orthorhombic MgScMoO₄ [Imma, #74]; r2SCAN+U; minimum Mg–O interatomic distance 2.00 Å; minimum Sc–O interatomic distance 2.11 Å; minimum Mo–O interatomic distance 2.14 Å
orthorhombic TlFeHfS₃ [Cmcm, #63]; DFT (r2SCAN); minimum Fe–S interatomic distance 2.29 Å; minimum Hf–S interatomic distance 2.58 Å; minimum Tl–S interatomic distance 3.20 Å
orthorhombic Ti₃NiIr₂In₂Al [Amm2, #38]; DFT (r2SCAN); minimum Ni–Al interatomic distance 2.36 Å; minimum Ni–In interatomic distance 2.57 Å; minimum Ir–Al interatomic distance 2.61 Å; minimum Ti–Ir interatomic distance 2.65 Å
Li2Sr4Cd3P6 [Cmcm]; DFT (r2SCAN); P–P nearest-neighbor distance 2.28 Å; minimum Li–P interatomic distance 2.45 Å; minimum Cd–P interatomic distance 2.61 Å; minimum Sr–P interatomic distance 3.09 Å
cubic perovskite CsCdBr₃ [Pm3̄m, #221]; r2SCAN+rVV10; minimum Cd–Br interatomic distance 2.75 Å; minimum Cs–Br interatomic distance 3.88 Å
rhombohedral Zr₃Pd₂Zn₇ [R3̄m, #166]; DFT (r2SCAN); Zn–Zn nearest-neighbor distance 2.54 Å; minimum Pd–Zn interatomic distance 2.58 Å; minimum Zr–Pd interatomic distance 2.98 Å; minimum Zr–Zn interatomic distance 3.01 Å
Ba5Ga3Al2Sn [P-6m2]; DFT (r2SCAN); Ga–Ga nearest-neighbor distance 2.56 Å; minimum Ga–Al interatomic distance 2.62 Å; minimum Ba–Ga interatomic distance 3.48 Å; minimum Ba–Sn interatomic distance 3.56 Å
cubic NaRaIrH₆ [F4̄3m, #216]; DFT (r2SCAN); minimum Ir–H interatomic distance 1.67 Å; minimum Na–H interatomic distance 2.84 Å; minimum Ra–H interatomic distance 2.84 Å
monoclinic Ti₆PdAl₃ [P2₁/m, #11]; DFT (r2SCAN); Ti–Ti nearest-neighbor distance 2.68 Å; minimum Ti–Pd interatomic distance 2.74 Å; minimum Pd–Al interatomic distance 2.75 Å; minimum Ti–Al interatomic distance 2.76 Å
rhombohedral Sr₃Pd₂ [R3̄, #148]; DFT (r2SCAN); Pd–Pd nearest-neighbor distance 2.88 Å; minimum Sr–Pd interatomic distance 3.09 Å
Sr2BiOsO6 [C2/m]; DFT (r2SCAN); minimum Os–O interatomic distance 1.97 Å; minimum Bi–O interatomic distance 2.31 Å; minimum Sr–O interatomic distance 2.51 Å
monoclinic Ag₂Zn₈Ga [C2/m, #12]; DFT (r2SCAN); Zn–Zn nearest-neighbor distance 2.60 Å; minimum Zn–Ga interatomic distance 2.63 Å; minimum Ag–Zn interatomic distance 2.69 Å
monoclinic Y₆C₂I₇ [C2/m, #12]; r2SCAN+rVV10; minimum Y–C interatomic distance 2.37 Å; minimum Y–I interatomic distance 2.98 Å
Sc6MnGa2 [P-62m]; DFT (r2SCAN); minimum Sc–Mn interatomic distance 2.72 Å; minimum Sc–Ga interatomic distance 2.94 Å
tetragonal SrYTe₂ [P4/mmm, #123]; r2SCAN+rVV10; minimum Sr–Te interatomic distance 3.18 Å; minimum Y–Te interatomic distance 3.18 Å
rhombohedral Tl₃TeO₃F₃ [R3m, #160]; DFT (r2SCAN); minimum Te–O interatomic distance 1.85 Å; minimum Te–F interatomic distance 1.98 Å; minimum Tl–O interatomic distance 2.59 Å
rhombohedral LaMgAu₄Ga₂ [R3̄m, #166]; DFT (r2SCAN); minimum Au–Ga interatomic distance 2.70 Å; minimum Mg–Au interatomic distance 2.74 Å; minimum La–Au interatomic distance 3.14 Å
tetragonal Cs₂Ag₂Br₅ [P4/mmm, #123]; r2SCAN+rVV10; minimum Ag–Br interatomic distance 2.67 Å; minimum Cs–Br interatomic distance 3.60 Å
RuV3S6 [P-1]; DFT (r2SCAN); minimum V–S interatomic distance 2.35 Å; minimum Ru–S interatomic distance 2.38 Å
tetragonal Ba₂Pt₄Zn₃Sn [P4̄m2, #115]; DFT (r2SCAN); minimum Pt–Zn interatomic distance 2.59 Å; minimum Pt–Sn interatomic distance 2.66 Å; minimum Ba–Pt interatomic distance 3.37 Å
orthorhombic DyPdGe [Imm2, #44]; DFT (r2SCAN); minimum Pd–Ge interatomic distance 2.54 Å; minimum Dy–Pd interatomic distance 2.94 Å; minimum Dy–Ge interatomic distance 2.97 Å
monoclinic HfPd₂Au₆ [C2/m, #12]; DFT (r2SCAN); minimum Hf–Pd interatomic distance 2.82 Å; minimum Pd–Au interatomic distance 2.83 Å; Au–Au nearest-neighbor distance 2.84 Å
monoclinic Rb(H₂SO₄)(HSO₄) [P2₁/c, #14]; DFT (r2SCAN); minimum H–O interatomic distance 1.00 Å; minimum S–O interatomic distance 1.43 Å; minimum Rb–O interatomic distance 2.93 Å
monoclinic Na₃Mn₂NpSe₆ [C2/m, #12]; DFT (r2SCAN); minimum Mn–Se interatomic distance 2.64 Å; minimum Np–Se interatomic distance 2.80 Å; minimum Na–Se interatomic distance 2.93 Å